Formula	Case	Method	Remark	Vertical transition level for charge 0 to -1 above the VBM of 4H-SiC [eV]	Franck-Condon relaxation energy in charge state -1 after the vertical transition from 0 [eV]	Vertical transition level for charge -1 to 0 above the VBM of 4H-SiC [eV]	Franck-Condon relaxation energy in charge state 0 after the vertical transition from -1 [eV]	Offset ΔQ of the potential energy minima in the configuration coordinate diagram, 0/-1 [amu^½ Å]
interstitial H near the interface of SiO2 on 4H-SiC(1-100)	1.8 Å into the amorphous SiO2 from interface 1, bonded to 1 O at charge +1, bonded to 1 O at charge -1	HSE06	one site in one model; the H stays a proton, with its electrons on the stack's own atoms; this method missed its lab check	2.82	1.20	0.90	0.71	2.5